First-principles data

At the PBEsol+D3(BJ) level, a 2D form of In3GaTe2Se2 (remark: doubtful: it includes the strain energy of another functional's geometry) shows a mixing energy relative to isostructural In3GaSe4 and In3GaTe4 sheets of 13.91 meV atom⁻¹. At the DFT-r2SCAN level, a Cu_Ca (q = 0) center in Ca2Pt3Cu in R-3m, #166 (relative to the pure elements, supercell of 24 atoms) shows a formation energy E_f of 2.3 eV. At the rMS-RPBEl level, Mg2SeI2 in R-3m, #166 shows a hole conductivity effective mass (directional harmonic mean) of 0.650 m₀. According to PBEsol+DMFT, an O_C center in CV2 in P-3m1, #164 (substituted fraction x = 1/9) has a largest paramagnetic-state d-shell local moment at long times of 0.105 Bohr magnetons and a largest instantaneous d-electron local moment of 1.811 Bohr magnetons. At the PET-OMAD-S (machine-learned potential) level, a Ti7Rh(100) slab in Immm, #71 (film 6.1 angstroms in thickness) shows an E_surf of 2.0 J m⁻². At the r2SCAN+rVV10 level, a Zr4CoPt(100) slab in I422, #97 (film 6.5 angstroms in thickness) shows an E_surf of 2.1 J m⁻². According to DFT-PBEsol, In substituting for Pd (site 1 of 3) in Sr2Pd4CuSn3 in P-4m2 (1 in 16) has a DOS near E_F (about ±0.4 eV) of 0.503 states/eV per atom. According to r2SCAN+D3(BJ)-ATM, a neutral Mg vacancy (site 1 of 3) in Mg3In2SnO8 in Cm (28-atom cell, from the pure elements) has a formation energy E_f of 9.1 eV. At the DFT-PBEsol level, Sn3Pb5S2Se4Te2 in I4/mmm, #139 shows a formation enthalpy of -0.4 eV atom⁻¹. According to WC, a Sr3NiAg(110) slab in C2/m, #12 (film 12.0 angstroms in thickness) (remark: doubtful: it includes the strain energy of another functional's geometry) has an E_surf of 0.8 J m⁻². At the DFT-HSE06 level, Ag2CdGeTeS3 in P1, #1 shows a formation energy referenced to the I-4 phases of Ag2CdGeTe4 and Ag2CdGeS4 of 21.02 meV atom⁻¹. At the DFT (LDA) level, Sb3Se4 in R-3m, #166 shows a formation enthalpy of -0.2 eV atom⁻¹. At the DFT-r2SCAN level, Ti2Se3 in P21/m shows a unit-cell parameter a of 6.496 angstrom, a b-axis length of 3.608 angstrom, a c lattice constant of 9.084 angstrom, a mass density of 5.359 g/cm^3, a mean NN distance of 2.535 angstrom and an angle β between the conventional lattice vectors a and c of 104.5 °. According to DFT (LDA), In substituting for Sn in SnGeTe3 in Ima2 (1 in 6) has a DOS near E_F (about ±0.4 eV) of 0.363 states/eV per atom. At the MS1 level, a neutral Ti-on-Cu antisite (9-fold site) in MgTiCu4 in P4/mmm (24-atom cell, from the pure elements) (remark: doubtful: it includes the strain energy of another functional's geometry) shows a formation energy E_f of 0.8 eV. At the DFT-HSE06 level, a neutral Co vacancy in TiCoAl4 in Amm2 (36-atom cell, from the pure elements) (remark: doubtful: it includes the strain energy of another functional's geometry) shows a formation energy E_f of 0.9 eV. According to DFT-r2SCAN, the (101) surface of ScZr4In5 in P4/mmm (9.3 Å film) has a DOS near E_F (about ±0.2 eV) of 0.774 states/eV per atom. At the DFT-r2SCAN level, YTi2Rh2 in I4/mmm, #139 shows a unit-cell parameter a of 4.230 angstrom, a c lattice constant of 10.61 angstrom, a mass density of 6.829 g/cm^3, a mean NN distance of 2.662 angstrom and a shortest interatomic distance d_min of 2.512 angstrom. According to DFT-HSE06, the (010) surface of Ba4AsSe2 in Cmcm (15.1 Å film) (remark: doubtful: it includes the strain energy of another functional's geometry) has an E_surf of 0.4 J m⁻². According to PET-OMAD-S (machine-learned potential), a Ga_Hg center in Cu2HgSiSTe3 in Cm, #8 (substituted fraction x = 1/4) has an energy of substitution of 0.1 eV. Experiment gives undoped GeS2 (amorphous) an optical gap of 3.2 eV (298 K, approximate). At the HSE06+D3(BJ) level, a Mn_Ge center in GeS2 in P4_2/nmc, #137 (substituted fraction x = 1/8) shows a calculated width of the largest electronic gap close to E_F of 1.065 eV, a calculated electronic gap between occupied and empty levels of 0.000 eV, a total spin magnetic moment of the cell of 3 Bohr magnetons and a highest spin moment of any atom of 3.979 Bohr magnetons. At the DFT-PBEsol level, a Tl3OAt(10-10) slab in P6_3/mmc, #194 (film 12.4 angstroms in thickness) shows an E_surf of 0.1 J m⁻². At the MS0 level, Fe3C-type Pt3Si shows a DOS near E_F (about ±0.4 eV) of 0.326 states/eV per atom. According to PET-OMat-S (machine-learned potential), NaLa2TlSe3S in Pm, #6 has a formation enthalpy of -1.6 eV atom⁻¹.